Simulation summary

* hydroxylated w-ZnO(101̄0), 3.0 OH_t + 3.0 OH_b + 3.0 H₂O per nm², Si atom (in C3H9Si; bonded to 3 C, and to O of the surface) of the adsorbed product of the step O-H* + SiMe3(NMe2) → O-SiMe3* + HNMe2, coverage = 0.75/nm2: r2SCAN+rVV10 (remark: the product may have lower forms) length of the Si–C bond 1.87 angstrom, Si–O bond length to the surface 1.65 angstrom, height above the topmost non-hydrogen atom of the adsorbate-free surface 1.6 angstrom